First-principles data

Formula  Symmetry  Case  Functional  Defect formation energy [eV]
Au1 In1 Ni2  P4/mmm, #123  neutral vacant Ni site, 32-atom cell, chemical potentials of the pure elements  PBEsol  0.50
Cu5 Ni1 Pt2  Pmmm, #47  neutral Cu antisite on the Pt site, 32-atom cell, chemical potentials of the pure elements  MACE-MPA-0 (machine-learned potential)  0.42